Calculated properties

Calculations on a (112̄0)-oriented CGeSi₂ surface (R3m) (film 6.6 angstroms in thickness) with revPBE+D3(BJ) yield a work function of 4.4 eV.

With PBEsol, we obtain for a (100)-oriented NbO₄Ti surface (Cmmm) (film 6.6 angstroms in thickness) a work function of 4.7 eV.

With PBE+D3(BJ), we obtain for an isolated sheet of MoS₂Te₂W (Cm) (thickness of 2 layers) (remark: doubtful) a work function of 5.8 eV.

Calculations on the (100) surface of Sc4InN5 (C2/m) (9.2 Å film) with PBEsol yield a work function of 3.5 eV.